{"compound": "CaYAu3", "space_group": "Cmcm", "method": "r2SCAN", "plasma energy [eV]": 4.11, "Fermi-surface rms average of vF [×10⁵ m/s]": 4.96, "bulk resistivity × electron mean free path [×10⁻¹⁶ Ω m²]": 15.9, "lowest plasma frequency ωp [eV]": 3.63, "maximum plasma frequency [eV]": 4.56, "ρ × λ (best axis) [×10⁻¹⁶ Ω m²]": 12.8}
{"compound": "Rh3CrS4", "space_group": "P-43m", "method": "r2SCAN", "plasma energy [eV]": 2.06, "Fermi-surface rms average of vF [×10⁵ m/s]": 2.29, "bulk resistivity × electron mean free path [×10⁻¹⁶ Ω m²]": 31.2}
{"compound": "Fe3Ni13", "space_group": "P-6m2", "method": "r2SCAN", "plasma energy [eV]": 5.70, "Fermi-surface rms average of vF [×10⁵ m/s]": 4.30, "bulk resistivity × electron mean free path [×10⁻¹⁶ Ω m²]": 9.83, "lowest plasma frequency ωp [eV]": 5.45, "maximum plasma frequency [eV]": 5.82, "ρ × λ (best axis) [×10⁻¹⁶ Ω m²]": 9.20}
{"compound": "Ga2ZnAgBa", "space_group": "I-4m2", "method": "r2SCAN", "plasma energy [eV]": 4.77, "Fermi-surface rms average of vF [×10⁵ m/s]": 6.17, "bulk resistivity × electron mean free path [×10⁻¹⁶ Ω m²]": 15.8, "lowest plasma frequency ωp [eV]": 4.52, "maximum plasma frequency [eV]": 5.24, "ρ × λ (best axis) [×10⁻¹⁶ Ω m²]": 15.5}
{"compound": "Nb4CoGe", "space_group": "P4/mcc", "method": "r2SCAN", "plasma energy [eV]": 2.27, "Fermi-surface rms average of vF [×10⁵ m/s]": 2.00, "bulk resistivity × electron mean free path [×10⁻¹⁶ Ω m²]": 21.2, "lowest plasma frequency ωp [eV]": 2.17, "maximum plasma frequency [eV]": 2.45, "ρ × λ (best axis) [×10⁻¹⁶ Ω m²]": 19.6}
{"compound": "Cu3NiY3", "space_group": "C2/m", "method": "r2SCAN", "plasma energy [eV]": 3.11, "Fermi-surface rms average of vF [×10⁵ m/s]": 3.50, "bulk resistivity × electron mean free path [×10⁻¹⁶ Ω m²]": 19.3, "lowest plasma frequency ωp [eV]": 2.50, "maximum plasma frequency [eV]": 3.91, "ρ × λ (best axis) [×10⁻¹⁶ Ω m²]": 12.7}
{"compound": "Sc2Co3Al9", "space_group": "Cmcm", "method": "r2SCAN", "plasma energy [eV]": 2.92, "Fermi-surface rms average of vF [×10⁵ m/s]": 3.40, "bulk resistivity × electron mean free path [×10⁻¹⁶ Ω m²]": 21.0, "lowest plasma frequency ωp [eV]": 2.24, "maximum plasma frequency [eV]": 3.25, "ρ × λ (best axis) [×10⁻¹⁶ Ω m²]": 16.9}
{"compound": "Fe8Sr8O23", "space_group": "I4/mmm", "method": "r2SCAN+U", "plasma energy [eV]": 1.77, "Fermi-surface rms average of vF [×10⁵ m/s]": 4.52, "bulk resistivity × electron mean free path [×10⁻¹⁶ Ω m²]": 76.1, "lowest plasma frequency ωp [eV]": 1.43, "maximum plasma frequency [eV]": 2.30, "ρ × λ (best axis) [×10⁻¹⁶ Ω m²]": 53.7}
{"compound": "NiLuB4", "space_group": "Pbam", "method": "r2SCAN", "plasma energy [eV]": 3.35, "Fermi-surface rms average of vF [×10⁵ m/s]": 3.75, "bulk resistivity × electron mean free path [×10⁻¹⁶ Ω m²]": 17.7, "lowest plasma frequency ωp [eV]": 2.26, "maximum plasma frequency [eV]": 4.36, "ρ × λ (best axis) [×10⁻¹⁶ Ω m²]": 10.8}
{"compound": "BiTi3", "space_group": "P21/m", "method": "r2SCAN", "plasma energy [eV]": 1.84, "Fermi-surface rms average of vF [×10⁵ m/s]": 1.52, "bulk resistivity × electron mean free path [×10⁻¹⁶ Ω m²]": 23.5, "lowest plasma frequency ωp [eV]": 1.51, "maximum plasma frequency [eV]": 2.07, "ρ × λ (best axis) [×10⁻¹⁶ Ω m²]": 18.5}
{"compound": "Ni3FeSn2P6O24", "space_group": "R3", "method": "r2SCAN+U", "plasma energy [eV]": 0.40, "Fermi-surface rms average of vF [×10⁵ m/s]": 0.49, "bulk resistivity × electron mean free path [×10⁻¹⁶ Ω m²]": 170, "lowest plasma frequency ωp [eV]": 0.38, "maximum plasma frequency [eV]": 0.41, "ρ × λ (best axis) [×10⁻¹⁶ Ω m²]": 163}
{"compound": "CuNiNb2", "space_group": "P4/mmm", "method": "r2SCAN", "plasma energy [eV]": 6.63, "Fermi-surface rms average of vF [×10⁵ m/s]": 5.65, "bulk resistivity × electron mean free path [×10⁻¹⁶ Ω m²]": 6.78, "lowest plasma frequency ωp [eV]": 5.40, "maximum plasma frequency [eV]": 7.16, "ρ × λ (best axis) [×10⁻¹⁶ Ω m²]": 5.68}
{"compound": "Sc2AsTe", "space_group": "R-3m", "method": "r2SCAN", "plasma energy [eV]": 3.73, "Fermi-surface rms average of vF [×10⁵ m/s]": 5.02, "bulk resistivity × electron mean free path [×10⁻¹⁶ Ω m²]": 18.4, "lowest plasma frequency ωp [eV]": 2.59, "maximum plasma frequency [eV]": 4.18, "ρ × λ (best axis) [×10⁻¹⁶ Ω m²]": 14.7}
{"compound": "Ga4V2Mg", "space_group": "I4/mmm", "method": "r2SCAN", "plasma energy [eV]": 2.20, "Fermi-surface rms average of vF [×10⁵ m/s]": 4.07, "bulk resistivity × electron mean free path [×10⁻¹⁶ Ω m²]": 44.5, "lowest plasma frequency ωp [eV]": 1.99, "maximum plasma frequency [eV]": 2.29, "ρ × λ (best axis) [×10⁻¹⁶ Ω m²]": 42.8}
{"compound": "Tl2Pd5Li", "space_group": "I4/mmm", "method": "r2SCAN", "plasma energy [eV]": 4.46, "Fermi-surface rms average of vF [×10⁵ m/s]": 5.55, "bulk resistivity × electron mean free path [×10⁻¹⁶ Ω m²]": 14.9, "lowest plasma frequency ωp [eV]": 4.10, "maximum plasma frequency [eV]": 5.12, "ρ × λ (best axis) [×10⁻¹⁶ Ω m²]": 12.6}
{"compound": "Ba3Cu2Zn", "space_group": "P4/mmm", "method": "r2SCAN", "plasma energy [eV]": 3.91, "Fermi-surface rms average of vF [×10⁵ m/s]": 4.34, "bulk resistivity × electron mean free path [×10⁻¹⁶ Ω m²]": 15.2, "lowest plasma frequency ωp [eV]": 3.87, "maximum plasma frequency [eV]": 4.00, "ρ × λ (best axis) [×10⁻¹⁶ Ω m²]": 14.5}
{"compound": "YScCu2", "space_group": "P4/mmm", "method": "r2SCAN", "plasma energy [eV]": 4.79, "Fermi-surface rms average of vF [×10⁵ m/s]": 5.22, "bulk resistivity × electron mean free path [×10⁻¹⁶ Ω m²]": 11.6, "lowest plasma frequency ωp [eV]": 3.99, "maximum plasma frequency [eV]": 5.14, "ρ × λ (best axis) [×10⁻¹⁶ Ω m²]": 10.4}
{"compound": "Ca3PtZn3", "space_group": "C2/m", "method": "r2SCAN", "plasma energy [eV]": 3.49, "Fermi-surface rms average of vF [×10⁵ m/s]": 4.52, "bulk resistivity × electron mean free path [×10⁻¹⁶ Ω m²]": 20.6, "lowest plasma frequency ωp [eV]": 2.78, "maximum plasma frequency [eV]": 4.05, "ρ × λ (best axis) [×10⁻¹⁶ Ω m²]": 16.0}
{"compound": "NaLa4Se5", "space_group": "I4/m", "method": "r2SCAN+rVV10", "plasma energy [eV]": 3.74, "Fermi-surface rms average of vF [×10⁵ m/s]": 6.21, "bulk resistivity × electron mean free path [×10⁻¹⁶ Ω m²]": 22.5, "lowest plasma frequency ωp [eV]": 3.26, "maximum plasma frequency [eV]": 4.54, "ρ × λ (best axis) [×10⁻¹⁶ Ω m²]": 15.4}
{"compound": "RhNiSc", "space_group": "Imma", "method": "r2SCAN", "plasma energy [eV]": 3.98, "Fermi-surface rms average of vF [×10⁵ m/s]": 2.94, "bulk resistivity × electron mean free path [×10⁻¹⁶ Ω m²]": 10.3, "lowest plasma frequency ωp [eV]": 3.77, "maximum plasma frequency [eV]": 4.13, "ρ × λ (best axis) [×10⁻¹⁶ Ω m²]": 8.88}
{"compound": "AlNi12B5", "space_group": "Immm", "method": "r2SCAN", "plasma energy [eV]": 2.49, "Fermi-surface rms average of vF [×10⁵ m/s]": 2.28, "bulk resistivity × electron mean free path [×10⁻¹⁶ Ω m²]": 19.6, "lowest plasma frequency ωp [eV]": 2.27, "maximum plasma frequency [eV]": 2.69, "ρ × λ (best axis) [×10⁻¹⁶ Ω m²]": 17.9}
{"compound": "Sr2RuZnN", "space_group": "P4/mmm", "method": "r2SCAN", "plasma energy [eV]": 4.73, "Fermi-surface rms average of vF [×10⁵ m/s]": 6.41, "bulk resistivity × electron mean free path [×10⁻¹⁶ Ω m²]": 14.6, "lowest plasma frequency ωp [eV]": 3.61, "maximum plasma frequency [eV]": 6.40, "ρ × λ (best axis) [×10⁻¹⁶ Ω m²]": 8.64}
{"compound": "LaRhIrP2", "space_group": "P4/nmm", "method": "r2SCAN", "plasma energy [eV]": 3.20, "Fermi-surface rms average of vF [×10⁵ m/s]": 3.84, "bulk resistivity × electron mean free path [×10⁻¹⁶ Ω m²]": 19.8, "lowest plasma frequency ωp [eV]": 2.27, "maximum plasma frequency [eV]": 3.58, "ρ × λ (best axis) [×10⁻¹⁶ Ω m²]": 16.2}
{"compound": "IrNi2La8", "space_group": "C2/m", "method": "r2SCAN", "plasma energy [eV]": 2.19, "Fermi-surface rms average of vF [×10⁵ m/s]": 2.59, "bulk resistivity × electron mean free path [×10⁻¹⁶ Ω m²]": 28.3, "lowest plasma frequency ωp [eV]": 1.91, "maximum plasma frequency [eV]": 2.33, "ρ × λ (best axis) [×10⁻¹⁶ Ω m²]": 25.3}